First-principles data

## BaAlP2O8 (space group P-3m1)
SevenNet-l3i5 (machine-learned potential) results
bulk modulus K: 74 GPa

## FeAlGe (space group I4mm), As(Ge) center, 1 in every 9 substituted
mBEEF results
electronic density of states near the Fermi level (within about 0.4 eV): 0.187 states/eV per atom
spin polarization P close to the Fermi level: 94.82 %
net spin magnetization integrated over the cell: 10 μB
largest on-site spin moment: 1.378 μB

## ordered InP0.5As0.5 (space group Cm), Fe(In) center (site 1 of 8), 1 in every 16 substituted
r²SCAN+rVV10 results
net spin magnetization integrated over the cell: 5 μB
largest on-site spin moment: 3.603 μB

## caesium calcium iodide (space group R-3c)
GW (G0W0@PBEsol) results
theoretical largest E_g near the Fermi energy: 5.695 eV
theoretical HOMO-LUMO gap: 5.695 eV